We ran r²SCAN on rock-salt ThC (space group Fm-3m) and found that its mass density is 10.51 g cm⁻³, its atomization energy per atom is 7.19 eV/atom and its Fermi-level density of states is 0.395 per eV per atom. As measured, it has a density of 10.7 g/cm³ and a cohesive energy of 7.35 eV per atom (cubic, atomization energy from thermochemical data at 298 K).